First-principles data

Compound & System & Theory & Remark & Largest displacement of Y from its ideal site [Å] & Largest displacement of O from its ideal site [Å] \\
\hline
Y-substituted anatase TiO$_{2}$ with 2 Y on the Ti sublattice and 1 vacancy on the O sublattice per 24 f.u. & lowest-energy ordering sampled, stress-free Pm structure & r²SCAN+rVV10 & not checked against measurements & 0.15 & 0.60 \\